{"formula": "orthorhombic In3Ga2P3As2(1 0 0) slab", "sg": "Imm2", "case": "8.3 Å thin film", "xc": "RPBE", "calculated band gap [eV]": 1.25}
{"formula": "orthorhombic Si5C(1 0 0) slab", "sg": "Imm2", "case": "7.1 Å thin film", "xc": "PET-OMat-S (machine-learned potential)", "surface energy [J/m²]": 1.33}